Computed values

[PBEsol ΔSCF on r2SCAN geometries] monoclinic HfO2 [P21/c], Mg on Hf's site next to a vacancy of O, charge 0, on the O site with 3 Hf at 2.04 to 2.14 Å, atom: Mg with 6 O at 2.05 to 2.28 Å, part of the defect (remark: such values missed their lab check, which had only other elements; the frozen core may make Mg's shifts 10 to 20% too large): Mg 2p binding energy minus that of magnesium substituting for hafnium in charge state -2 = 0.62 eV
[PBEsol] α-cristobalite SiO2(101) with a single-silanol density of 4.9 nm⁻², band of the S-H stretch of SH bonded to Hf (one mode per cell) at the reacting site after the step O-HfCl3* + H2S → O-HfCl2(SH)* + HCl (earlier: HfCl4 binds at O-H and loses Cl as HCl), 1.6 nm² cell (remark: not checked against measurements; the product may have lower forms; rough, from few k-points): I_IR per cell (in-plane, x + y) = 2.5 km/mol
[DD-r2SCAN] MgO [Fm-3m], Tc on Mg's site, in its lowest form at each charge (remark: the supercell may bias an open shell's anisotropy; not checked against measurements): ∂E^f/∂ε_biax, (001) plane, tensile ε > 0, q = +2, E_F = VBM = -82 meV/%, slope of defect formation energy vs. tensile strain, uniaxial stress along [110], charge +2, Fermi level at the valence band edge = -38 meV/%
[r2SCAN+rVV10] Cu2O(100) with a bridging OH density of 5.6 nm⁻², as a model of the native oxide on Cu, reaction [C4H9S]* + MoCl5 → Cl* + [C4H9S]MoCl4 at a full inhibitor layer of butanethiol (bound by BuSH + OH* → C4H9S* + H2O; 5.6 per nm²), less one molecule per cell,, 1.43 nm² cell (remark: not checked against measurements): ΔE, separated reactants → separated products = 0.08 eV
[rev-vdW-DF2//r2SCAN+rVV10] initially bare NiAl(110), after adsorbing 26.0 O per nm², reaction O(g) → O(surface), 0.92 nm² cell (remark: r2SCAN+rVV10 missed its lab check; a rebuilt layer, which a real surface needn't reach): mean reaction energy between zero coverage and this coverage = -7.02 eV
[r2SCAN] SiC [P63mc], 4H polytype, in tension along [10-11], other stresses relaxed: d(Si–C) of the most stretched bond at tensile strain ε = 0% = 1.888 Å, d(Si–C) of the most stretched bond at tensile strain ε = 1% = 1.897 Å, d(Si–C) of the most stretched bond at tensile strain ε = 2.5% = 1.912 Å, d(Si–C) of the most stretched bond at tensile strain ε = 5% = 1.940 Å, d(Si–C) of the most stretched bond at tensile strain ε = 7.5% = 1.971 Å, d(Si–C) of the most stretched bond at tensile strain ε = 10% = 2.007 Å
[rev-vdW-DF2//r2SCAN+rVV10] β-ZrF4(100) with one added ZrF4 unit, reaction Zr* + F* + HNMe2(g) → Zr(NMe2)* + HF(g) at the added Zr atom (originally bonded to 6 F), 1.54 nm² cell (remark: not checked against measurements): energy of reaction for ligand uptake = 0.74 eV
[PBEsol] Ti [P63/mmc], close-packed steps (A and B in turn) on the (0001) surface, unreconstructed, one layer high, from the vicinal (01-19) surface with terraces 11.3 Å wide, mean of two alternating steps: decrease in step formation energy per step period upon structural relaxation = 59 meV, excess broken bonds over the flat terrace per repeat unit of the step edge (bond length ≤ 3.41 Å) = 2, period along the step edge = 2.90 Å, h_step = 2.30 Å